{"formula": "SnP3", "sg": "R-3m", "case": "r2SCAN structure", "xc": "PBEsol + Boltzmann transport with a constant mean free path", "remark": "the same calculation in r2SCAN missed its lab check", "single-band carrier concentration at 295 K from the absolute value of the mean RH [×10²² cm⁻³]": 2.66, "Hall-effect mobility at 295 K per nm of carrier mean free path [cm²/(V s)]": 0.883}
{"formula": "the gas-phase dissociation IrClBr⁻ → IrBr⁻ + Cl", "xc": "ωB97M-V//ωB97X-D3(BJ)", "remark": "not checked against measurements; a ground state's spin is unsure", "energy change on dissociation at 0 K [eV]": 5.15}
{"formula": "ferroelectric NbLiO3", "case": "ruthenium at an interstitial site", "xc": "r2SCAN meta-GGA", "remark": "the guest may have taken a host atom's site", "minimum Ru–O interatomic distance in charge state +5 [Å]": 1.92, "minimum Ru–O interatomic distance in charge state +4 [Å]": 1.92, "minimum Ru–O interatomic distance in charge state +3 [Å]": 2.01, "minimum Ru–O interatomic distance in charge state +2 [Å]": 2.08}
{"formula": "amorphous SiO2 with 4.1 OH per nm²", "case": "tetrakis(dimethylamido)hafnium adsorbed on a full inhibitor layer of pivalic acid (bound by tBuCOOH + OH* → C5H9O2* + H2O; 2.8 per nm²), less one molecule per cell,, 1.45 nm² cell", "xc": "transition-state theory on rev-vdW-DF2//r2SCAN+rVV10", "remark": "not checked against measurements; one patch of a glass that a learned potential made; the slab has a lower form; with estimated vibrations", "Ea(molecular desorption, 250 °C) in the Arrhenius rate law [eV]": 0.73, "log10 of the rate coefficient for molecular desorption in s⁻¹ at 150 °C": 10.3, "log10 of the rate coefficient for molecular desorption in s⁻¹ at 250 °C": 12.0}
{"formula": "gaseous benzotriazole⁺", "case": "doublet, cation of: benzotriazole", "xc": "ωB97X-D3(BJ)", "vibrational zero-point energy [eV]": 2.882}
{"formula": "alpha-As2Te3", "sg": "C2/m", "case": "Sn on As's site, on the 4i site with 6 Te neighbours at a mean 2.87 Å", "xc": "DD-RSH-CAM", "remark": "this method missed its lab check", "most positive stable charge state [e]": 1, "lowest stable charge state [e]": -1}
{"formula": "the sublimation 1/3 In3(C2H6Sb)3(Me)6(s) → InC4H12Sb(g) (C2H6Sb has SMILES [CH3][Sb-][CH3])", "case": "molecular crystal, space group P21/c, 4 formula units per primitive cell", "xc": "rev-vdW-DF2", "remark": "this method missed its lab check on differences between like compounds", "Δ_subE_ZPE [kJ/mol]": -5.9}
{"formula": "Σ9 (111)/(-1-15)[1-10] asymmetric tilt grain boundary in L12 Al3Sc", "xc": "r2SCAN meta-GGA", "radius of the largest interstitial hole, to the nearest nucleus [Å]": 2.18}